DFT results

compound  symmetry  case  functional  remark  result
Ni2In3  P-3m1  -0.75% uniaxial strain along [11-20]  SevenNet-0 (machine-learned potential)  -  energy relative to the unstrained cell 0.171 meV/atom; uniaxial stress, positive in tension -0.386 GPa
C2Mg  No. 136  +3% biaxial strain parallel to (100), zero out-of-plane strain  PET-OMat-S (machine-learned potential)  -  energy relative to the unstrained cell 10.38 meV/atom; mean in-plane stress, positive in tension 3.968 GPa
AsB2P  No. 156  biaxially strained by -2.4% in the (0001) plane  SCAN  -  energy relative to the unstrained cell 21.63 meV/atom; mean in-plane stress, positive in tension -11.88 GPa
In  I4/mmm  +3% uniaxial strain along [001]  DFT (PBEsol)  doubtful: the k-mesh, or the interpolation on it, may be too coarse  energy relative to the unstrained cell 2.724 meV/atom; uniaxial stress, positive in tension 1.115 GPa